Simulation summary

crystal; case; functional; remark; lower limit of log_10[R_uptake(Mo(110))/R_uptake(SiO2)] at 150 °C; maximum log10 ratio of uptake rates, Mo(110) over SiO2, at 150 °C (upper bound)
clean Mo(110) vs. amorphous SiO2 with 4.1 OH/nm²; "initial uptake of Mo(CO)6 after the inhibitor butanoic acid (100 Pa; a layer with a one-molecule gap in each cell wherever it stays), precursor partial pressure 10 Pa"; transition-state theory on optB88-vdW//r2SCAN+rVV10 (no better than guessing on published processes); "r2SCAN+rVV10 missed its lab check on sticking probabilities; first steps on ideal surfaces, not a film's selectivity; one patch of a glass that a learned potential made; the limits are for a further step that takes 1 s or no time; the slab has a lower form; this approach missed its lab check on selectivity; uptake on Mo(110) is rough; uptake on SiO2 is rough"; 2.7; 7.7